{"compound": "a C dangling bond (backed by three Si, a C adatom over a second-layer C) near the interface of SiO2 on the polar faces of 4H-SiC", "system": "0.5 Å into the amorphous SiO2 from interface 1, the Si face, (0001), of 4H-SiC against SiO2, total charge 0, reaction: among the atoms of C• + H2O, a step that breaks Si-C and O-H and forms C-H", "method": "r²SCAN+rVV10 + transition-state theory with a kT/h prefactor", "remark": "one path at one site in one model; a more direct path may be much lower; not checked against measurements", "base-10 logarithm of the reverse rate constant (s⁻¹) including zero-point energy at 125 °C": -28.9, "base-10 logarithm of the reverse rate constant (s⁻¹) including zero-point energy at 400 °C": -11.6}
{"compound": "an N vacancy near the interface of Al2O3 on GaN(0001)", "system": "6.1 Å into the GaN from interface 2, the N face, (000-1), of GaN against Al2O3, total charge +2, reaction: H in the N vacancy → the vacancy + H on a nearby anion", "method": "HSE06 + transition-state theory with a kT/h prefactor", "remark": "one path at one site in one model; the products have a lower arrangement; not checked against measurements", "base-10 logarithm of the reverse rate constant (s⁻¹) including zero-point energy at 125 °C": 2.4, "base-10 logarithm of the reverse rate constant (s⁻¹) including zero-point energy at 400 °C": 6.9}
{"compound": "O vacancy near the interface of SiO2 on Si0.75Ge0.25(001) strained to Si", "system": "5.7 Å into the amorphous SiO2 from interface 1, total charge 0, reaction: Si-Si + HF → Si-F + H-Si", "method": "r²SCAN + transition-state theory with a kT/h prefactor", "remark": "one path at one site in one model; not checked against measurements", "base-10 logarithm of the reverse rate constant (s⁻¹) including zero-point energy at 125 °C": -33.3, "base-10 logarithm of the reverse rate constant (s⁻¹) including zero-point energy at 400 °C": -14.2}
{"compound": "O vacancy near the amorphous Al2O3/amorphous SiO2 interface", "system": "6.1 Å into the amorphous SiO2 from interface 1, total charge 0, reaction: among the atoms of Si-Si + a free H atom, a step that forms Si-H", "method": "HISS + transition-state theory with a kT/h prefactor", "remark": "one path at one site in one model; a more direct path may be much lower; not checked against measurements", "base-10 logarithm of the reverse rate constant (s⁻¹) including zero-point energy at 125 °C": -30.3, "base-10 logarithm of the reverse rate constant (s⁻¹) including zero-point energy at 400 °C": -12.4}